Computed values

compound, system, functional, remark, core-level In 3d binding-energy shift (relative to the mean line inside the In0.5Ga0.5As) [eV]
pseudomorphic In0.5Ga0.5As on InP(001), In atom (bonded to 4 As at 2.62 to 2.63 Å; 2.2 Å into the In0.5Ga0.5As from the interface) in a stack, r2SCAN ΔSCF on HSE06 geometries, atoms' shifts narrowly missed their lab check; one small model of the interface; the alloy is an ordered stand-in, 0.03